| compound | symmetry | case | theory | remark | result |
|---|---|---|---|---|---|
| alpha-Ga₂O₃ | No. 167 | C_O | DFT-HSE06 | - | distance from the C atom to its nearest neighbour, O (charge +6) 1.27 Å; displacement of the C atom from the lattice site (charge +6) 1.33 Å |
| α-NbO2 | I41/a | interstitial C | DD-RSH-CAM | this charge state isn't settled | distance from the C atom to its nearest neighbour, O (charge +6) 1.40 Å; distance from the C atom to its nearest neighbour, O (charge +4) 1.41 Å; distance from the C atom to its nearest neighbour, O (charge +2) 1.40 Å; distance from the C atom to its nearest neighbour, Nb (charge 0) 2.13 Å |
| ordered Hf₀.₅Zr₀.₅O₂ | No. 2 | Cᵢ, atomically ordered alloy | DD-RSH-CAM | - | distance from the C atom to its nearest neighbour, O (charge -2) 1.38 Å |